Simulation summary

ordered AlSb0.5As0.5 (No. 164), 2 + 2 superlattice by DFT (r2SCAN) => mass density 5.026 g cm⁻³, mean distance to the closest neighbouring atom 2.709 angstrom, lattice parameter along the a axis 3.838 angstrom, lattice constant c 12.98 angstrom, average nearest-neighbor distance around As (CN = 6) 2.656 angstrom, average nearest-neighbor distance around Sb (CN = 6) 2.843 angstrom
Ba2Sr2SeSTe2 (No. 25), 1 + 1 superlattice by hybrid DFT (HSE06) => mass density 4.665 g cm⁻³, mean distance to the closest neighbouring atom 3.220 angstrom, lattice parameter along the a axis 4.637 angstrom, lattice parameter b 6.678 angstrom, lattice constant c 9.380 angstrom, average nearest-neighbor distance around Ba (CN = 6) 3.315 angstrom
NaCaCl3 (No. 161) by hybrid DFT (HSE06) => mass density 2.099 g cm⁻³, mean distance to the closest neighbouring atom 2.743 angstrom, lattice parameter along the a axis 7.011 angstrom, lattice constant c 18.89 angstrom, average nearest-neighbor distance around Na (CN = 6) 2.846 angstrom
VCoSiGe (No. 25), 1 + 1 superlattice by DFT (r2SCAN) => mass density 6.832 g cm⁻³, mean distance to the closest neighbouring atom 2.414 angstrom, lattice parameter along the a axis 3.568 angstrom, lattice parameter b 3.569 angstrom, lattice constant c 8.040 angstrom, average nearest-neighbor distance around Ge (CN = 4) 2.425 angstrom
ScCoBC (No. 25), 3 + 3 superlattice by DFT-PBEsol => mass density 4.918 g cm⁻³, mean distance to the closest neighbouring atom 1.841 angstrom, lattice parameter along the a axis 3.209 angstrom, lattice parameter b 4.584 angstrom, lattice constant c 17.45 angstrom, mean nearest-neighbor distance d_NN(C) 1.382 angstrom
TiGeO4 (No. 4), 2 + 2 superlattice by DFT (r2SCAN) => mass density 2.885 g cm⁻³, mean distance to the closest neighbouring atom 1.764 angstrom, lattice parameter along the a axis 5.584 angstrom, lattice parameter b 5.129 angstrom, lattice constant c 7.416 angstrom, β angle of the conventional unit cell 90.46 °
Nb2Pd (No. 140) by DFT (r2SCAN) => mass density 9.279 g cm⁻³, mean distance to the closest neighbouring atom 2.665 angstrom, lattice parameter along the a axis 6.373 angstrom, lattice constant c 5.151 angstrom, average nearest-neighbor distance around Nb (CN = 15) 3.102 angstrom
Mn2CoIrPt4 (No. 123), 2 + 2 superlattice by DFT-PBEsol (remark: not the ground state) => mass density 17.29 g cm⁻³, mean distance to the closest neighbouring atom 2.659 angstrom, lattice parameter along the a axis 3.804 angstrom, lattice constant c 15.15 angstrom, average nearest-neighbor distance around Ir (CN = 12) 2.713 angstrom, average nearest-neighbor distance around Co (CN = 12) 2.660 angstrom
Zn2CrWN4 (No. 156), 1 + 1 superlattice by DFT (r2SCAN) => mass density 8.752 g cm⁻³, mean distance to the closest neighbouring atom 1.970 angstrom, lattice parameter along the a axis 2.862 angstrom, lattice constant c 11.30 angstrom, average nearest-neighbor distance around W (CN = 6) 2.099 angstrom, average nearest-neighbor distance around Cr (CN = 6) 2.023 angstrom
SrNi2GaSi (No. 129) by DFT (r2SCAN) => mass density 5.987 g cm⁻³, mean distance to the closest neighbouring atom 2.547 angstrom, lattice parameter along the a axis 4.138 angstrom, lattice constant c 9.811 angstrom, average nearest-neighbor distance around Ni (CN = 4) 2.407 angstrom
InSn (No. 123), 1 + 1 superlattice by DFT-PBEsol => mass density 7.496 g cm⁻³, mean distance to the closest neighbouring atom 3.230 angstrom, lattice parameter along the a axis 3.651 angstrom, lattice constant c 3.882 angstrom, average nearest-neighbor distance around Sn (CN = 10) 3.314 angstrom, average nearest-neighbor distance around In (CN = 10) 3.314 angstrom
wolframite-type manganese molybdate by DFT (r2SCAN) (remark: not the ground state) => mass density 5.283 g cm⁻³, mean distance to the closest neighbouring atom 1.873 angstrom, lattice parameter along the a axis 4.757 angstrom, lattice parameter b 5.731 angstrom, lattice constant c 4.955 angstrom, β angle of the conventional unit cell 90.58 ° [expt.: MnMoO4 (α, C2/m): density = 4.05 g/cm³ (297 K, pycnometry)]
HfTiFe4Al2 (No. 129), 2 + 2 superlattice by DFT-PBEsol => mass density 8.347 g cm⁻³, mean distance to the closest neighbouring atom 2.520 angstrom, lattice parameter along the a axis 4.138 angstrom, lattice constant c 11.70 angstrom, average nearest-neighbor distance around Ti (CN = 8) 2.505 angstrom, average nearest-neighbor distance around Hf (CN = 8) 2.564 angstrom
BaPt2Ag2Au (No. 66) by DFT (r2SCAN) => mass density 12.38 g cm⁻³, mean distance to the closest neighbouring atom 2.852 angstrom, lattice parameter along the a axis 5.714 angstrom, lattice parameter b 9.899 angstrom, lattice constant c 8.919 angstrom, average nearest-neighbor distance around Ag (CN = 8) 2.818 angstrom
gold (Au) (No. 191) by DFT (r2SCAN) => mass density 17.33 g cm⁻³, mean distance to the closest neighbouring atom 2.782 angstrom, lattice parameter along the a axis 2.798 angstrom, lattice constant c 2.782 angstrom, average nearest-neighbor distance around Au (CN = 8) 2.794 angstrom [expt.: Au (fcc, Fm-3m): density = 19.31 g/cm³]
AgAl (No. 11) by DFT (r2SCAN) => mass density 6.652 g cm⁻³, mean distance to the closest neighbouring atom 2.683 angstrom, lattice parameter along the a axis 6.661 angstrom, lattice parameter b 3.011 angstrom, lattice constant c 6.738 angstrom, β angle of the conventional unit cell 95.09 °
Ti2Nb2MoCo3 (P4mm), 2 + 2 superlattice by DFT-PBEsol => mass density 8.239 g cm⁻³, mean distance to the closest neighbouring atom 2.610 angstrom, lattice parameter along the a axis 3.059 angstrom, lattice constant c 11.94 angstrom, average nearest-neighbor distance around Ti (CN = 14) 2.782 angstrom, average nearest-neighbor distance around Nb (CN = 14) 2.823 angstrom
Sb3TeS (P2/m), 1 + 1 superlattice by DFT (r2SCAN) => mass density 5.855 g cm⁻³, mean distance to the closest neighbouring atom 2.848 angstrom, lattice parameter along the a axis 7.163 angstrom, lattice parameter b 4.103 angstrom, lattice constant c 10.55 angstrom, β angle of the conventional unit cell 106.2 °
CoIrAl2 (No. 123), 2 + 2 superlattice by DFT-PBEsol => mass density 10.25 g cm⁻³, mean distance to the closest neighbouring atom 2.508 angstrom, lattice parameter along the a axis 2.924 angstrom, lattice constant c 11.56 angstrom, average nearest-neighbor distance around Co (CN = 8) 2.475 angstrom, average nearest-neighbor distance around Ir (CN = 8) 2.573 angstrom
Cu3FeSe2S2 (No. 111), 2 + 2 superlattice by DFT-PBEsol => mass density 5.094 g cm⁻³, mean distance to the closest neighbouring atom 2.283 angstrom, lattice parameter along the a axis 5.336 angstrom, lattice constant c 10.73 angstrom, average nearest-neighbor distance around Se (CN = 4) 2.357 angstrom, average nearest-neighbor distance around S (CN = 4) 2.250 angstrom
Nb6TlIn (No. 200), 1 + 1 superlattice by DFT (r2SCAN) => mass density 9.693 g cm⁻³, mean distance to the closest neighbouring atom 2.730 angstrom, lattice parameter along the a axis 5.315 angstrom, average nearest-neighbor distance around In (CN = 12) 2.970 angstrom, average nearest-neighbor distance around Tl (CN = 12) 2.973 angstrom
Rb2ZrBr6 (No. 225) by hybrid DFT (HSE06) => mass density 3.792 g cm⁻³, mean distance to the closest neighbouring atom 2.900 angstrom, lattice parameter along the a axis 10.91 angstrom, mean nearest-neighbor distance d_NN(Br) 2.626 angstrom
YCoFeSiGe (P-4m2), 1 + 1 superlattice by DFT (r2SCAN) => mass density 6.695 g cm⁻³, mean distance to the closest neighbouring atom 2.425 angstrom, lattice parameter along the a axis 3.943 angstrom, lattice constant c 9.712 angstrom, average nearest-neighbor distance around Ge (CN = 5) 2.364 angstrom, average nearest-neighbor distance around Si (CN = 5) 2.311 angstrom
Pt2AuIn (I4/mmm) by DFT (r2SCAN) => mass density 17.26 g cm⁻³, mean distance to the closest neighbouring atom 2.848 angstrom, lattice parameter along the a axis 4.174 angstrom, lattice constant c 7.753 angstrom, average nearest-neighbor distance around Au (CN = 12) 2.882 angstrom
Nb2NiRu (P4/mmm), 1 + 1 superlattice by DFT (r2SCAN) => mass density 9.641 g cm⁻³, mean distance to the closest neighbouring atom 2.729 angstrom, lattice parameter along the a axis 4.009 angstrom, lattice constant c 3.704 angstrom, average nearest-neighbor distance around Ru (CN = 14) 2.898 angstrom, average nearest-neighbor distance around Ni (CN = 14) 2.898 angstrom
Ga2VPO8 (P-4), 2 + 2 superlattice by hybrid DFT (HSE06) => mass density 2.777 g cm⁻³, mean distance to the closest neighbouring atom 1.644 angstrom, lattice parameter along the a axis 5.185 angstrom, lattice constant c 15.54 angstrom, average nearest-neighbor distance around V (CN = 4) 1.692 angstrom, average nearest-neighbor distance around P (CN = 4) 1.527 angstrom
Nb6CoRh (P-4m2), 2 + 2 superlattice by DFT (r2SCAN) => mass density 8.983 g cm⁻³, mean distance to the closest neighbouring atom 2.618 angstrom, lattice parameter along the a axis 5.105 angstrom, lattice constant c 10.21 angstrom, average nearest-neighbor distance around Rh (CN = 12) 2.866 angstrom, average nearest-neighbor distance around Co (CN = 12) 2.841 angstrom
Mg2HgAs2 (P3m1) by hybrid DFT (HSE06) => mass density 6.112 g cm⁻³, mean distance to the closest neighbouring atom 2.718 angstrom, lattice parameter along the a axis 4.270 angstrom, lattice constant c 6.865 angstrom, average nearest-neighbor distance around Hg (CN = 7) 2.854 angstrom
ordered ZnSe0.25Te0.75 (No. 160) by DFT-PBEsol => mass density 5.655 g cm⁻³, mean distance to the closest neighbouring atom 2.556 angstrom, lattice parameter along the a axis 4.221 angstrom, lattice constant c 41.29 angstrom, average nearest-neighbor distance around Zn (CN = 4) 2.585 angstrom
Rb2Al2AsP (No. 13), 2 + 2 superlattice by hybrid DFT (HSE06) => mass density 3.391 g cm⁻³, mean distance to the closest neighbouring atom 2.717 angstrom, lattice parameter along the a axis 8.560 angstrom, lattice parameter b 8.052 angstrom, lattice constant c 10.80 angstrom, β angle of the conventional unit cell 119.5 °
Sr2AlInBi4 (P4/mmm), 1 + 1 superlattice by DFT (r2SCAN) => mass density 7.830 g cm⁻³, mean distance to the closest neighbouring atom 3.465 angstrom, lattice parameter along the a axis 7.112 angstrom, lattice constant c 4.834 angstrom, average nearest-neighbor distance around In (CN = 12) 3.542 angstrom, average nearest-neighbor distance around Al (CN = 12) 3.479 angstrom
ordered HgSe0.5S0.5 (No. 115), 1 + 1 superlattice by DFT-PBEsol => mass density 7.809 g cm⁻³, mean distance to the closest neighbouring atom 2.585 angstrom, lattice parameter along the a axis 4.253 angstrom, lattice constant c 6.021 angstrom, average nearest-neighbor distance around Se (CN = 4) 2.649 angstrom, average nearest-neighbor distance around S (CN = 4) 2.563 angstrom